DFT results

S$_3$V$_2$ (#11)
functional: r²SCAN
enthalpy of formation: -1.2 eV/atom

Ba$_{18}$BiO$_{48}$V$_{11}$ (#8)
functional: r²SCAN
enthalpy of formation: -3.0 eV/atom